r2SCAN predicts that sulfur at a Σ5 coincidence-site-lattice symmetric tilt boundary in fcc Cu, (210) plane and [001] tilt axis (1.17 solute atoms/nm²) (remark: this method missed its lab check) has a ΔE_seg of the lowest-energy segregation site vs. the most stable bulk Cu site (negative = favourable) of -1.16 eV.